Computed values

Formula & Symmetry & Case & Theory & Surface formation energy [J m⁻²] \\
\hline
Co2BeGe & P-6m2 & (11-20) surface & r2SCAN & 0.83 \\
Co3Ru & P-6m2, No. 187 & (10-11)-oriented surface & r2SCAN & 2.41 \\